Calculated properties

At the DFT-r2SCAN level, Li3LuBi2 (space group #164) shows a crystal density of 7.70 g/cc, an E_hull (compound itself excluded from the hull) of -9 meV per atom, a cohesive energy of 3.00 eV per atom and an electronic density of states at the Fermi level N(EF) of 0.013 per eV per atom.

According to r2SCAN+U+rVV10, Co2WCl7 (space group #13) has a crystal density of 3.53 g/cc and an E_hull (compound itself excluded from the hull) of 37 meV per atom.